Simulation summary

Within r2SCAN+rVV10 with HSE06 band edges, Pm-3n V3Sb(110) on P4/nmm LaSF(001) (remark: this method failed a lab check: a barrier's change between two metals on one substrate) is found to have an electron barrier of -0.105 eV and a hole barrier of 2.46 eV.